Compound; Symmetry; Case; Functional; Result
Co3SrO4; Cmmm; -; WC; "DOS within ~0.2 eV of E_F 1.026 states/eV per atom; electron spin polarization in an energy window around E_F -92.89 %; largest atomic spin magnetic moment 2.049 μ_B"
C9H6FNO3S; P-1; -; PBEsol+D3; harmonic average of the effective mass of holes over crystal directions 3.155 m0
MgHg2ZnTe4; Pmm2; -2% uniaxial strain along [001]; r²SCAN; average volume per atom 33 A^3/atom
Al5RhNi2; P2; -; r²SCAN; DOS within ~0.2 eV of E_F 0.316 states/eV per atom
CdLiKS2; C2/m; -; HSE; CBM effective mass 0.29 m0
In2Ga2PAsSb2; Amm2; -; MS1; ΔH_f -0.2 eV/atom
ScSiSe3; R-3; under biaxial strain of +3% in the (0001) plane; r2SCAN+D3(BJ); "strain energy 16.24 meV atom⁻¹; mean biaxial stress (tension positive) 3.524 GPa"
AlCuAgNi; Pmmm; -; mBEEF; average volume per atom 13 A^3/atom
AlIn3P3Sb; Pm; -; PET-OMAD-S (machine-learned potential); wavenumber of the lowest-lying optical phonon at the Brillouin zone centre (negative if imaginary) 34.82 1/cm
NiMg4O5; C2/m; magnetic configuration: parallel; DD-RSH-CAM; largest atomic spin magnetic moment 1.813 μ_B
Ag7Ga2; P-3m1; +2% uniaxial strain along [0001], other dimensions held; r2SCAN-L; "DOS within ~0.2 eV of E_F 0.283 states/eV per atom; longitudinal stress in uniaxial tension (+) or compression (−) 2.427 GPa"
Ni2Co2Fe3Mn3; P4mm; -; MEAM (force field); "elastic constant C44 75.11 GPa; ν_VRH 0.348; longitudinal acoustic velocity (polycrystalline average) 5.586 km/s; shear sound speed (polycrystalline) 2.695 km/s; θ_D^el 398.1 K"